Simulation summary

| Crystal | Space group | Functional | Density of states effective mass of holes [m_0] | VB effective density of states at room temperature [cm^-3] | VB1–VB2 splitting in the spin channel of the VBM [eV] |
|---|---|---|---|---|---|
| Cr(O2)F2 | C2/m | r2SCAN+rVV10 | 5.6 | 3.3e+20 | 0.39 |